First-principles data

crystal & case & method & remark & vacuum-level shift upon adsorption (vs. the adsorbate-free surface) [eV] \\
\hline
bare, unpassivated (10-10) AlN & intact adsorbed hexafluoroacetylacetone (enol), 1.08 nm⁻² coverage & r²SCAN on r²SCAN+rVV10 geometries & at best metastable, as a reacted form is lower & -0.01 \\
monoclinic HfO2(-111) hydroxylated to 2.3 bridged and 2.3 terminal OH groups/nm² & adsorbed product of the step O-H* + ZrCp(NMe2)3 → O-Zr(C5H5)(NMe2)2* + HNMe2, 0.76 nm⁻² coverage & r²SCAN on r²SCAN+rVV10 geometries & the product may have lower forms & -0.53 \\
bare GaN(10-10) & intact adsorbed O3, coverage 1.01 per nm² & r²SCAN on r²SCAN+rVV10 geometries & at best metastable, as a reacted form is lower & 0.81 \\
α-cristobalite SiO2(101) slab with single (Q3) silanols at a coverage of 4.9 nm⁻² & adsorbed product of the step O-H* + Y(MeCp)3 → O-Y(MeCp)2* + MeCpH, 0.61 nm⁻² coverage & r²SCAN on r²SCAN+rVV10 geometries & the product may have lower forms & -0.14 \\
bare amorphous Al2O3 substrate & intact adsorbed HNMe2, 0.90 nm⁻² coverage & r²SCAN on r²SCAN+rVV10 geometries & one small patch, and a learned potential made the glass & -1.35 \\
amorphous Si2N2O slab with 1.7 NH2/nm², 3.4 OH/nm² and 3.4 NH/nm² on its surface & reacted O2 (split into O (on N) and O (on Si)), 0.85 nm⁻² coverage & r²SCAN on r²SCAN+rVV10 geometries & one small patch, and a learned potential made the glass; the surface is metastable, as it has a lower form; other products may be lower & 0.33 \\
clean β-Ga2O3(010) surface & reacted SiMe2(NMe2)2 (split into C4H12NSi (on Ga and O) and C2H6N (on Ga)), 0.73 nm⁻² coverage & r²SCAN on r²SCAN+rVV10 geometries & the surface is metastable, as it has a lower form; other products may be lower & -1.44 \\
pristine (110) facet of rutile-type TiO2 & reacted MoO2Cl2 (split into ClMoO2 (on O and Ti) and Cl (on Ti)), 0.87 nm⁻² coverage & r²SCAN on r²SCAN+rVV10 geometries & other products may be lower & 0.06 \\
hydroxylated (0001) slab of wurtzite ZnO (bridging OH: 5.6 nm⁻²) & reacted NF3 (split into NO (with O from the slab, on O) and 3 × F (on Zn)), 0.92 nm⁻² coverage & r²SCAN on r²SCAN+rVV10 geometries & the slab has an unscreened polarization field; other products may be lower & 1.56 \\
Si(100)-(2×1) with every dimer capped by one OH and one H, the OH groups aligned on one side of the row & reacted NiCp2 (inserted into a surface Si-Si bond), 0.85 nm⁻² coverage & r²SCAN on r²SCAN+rVV10 geometries & the surface is metastable, as it has a lower form; other products may be lower & -0.12 \\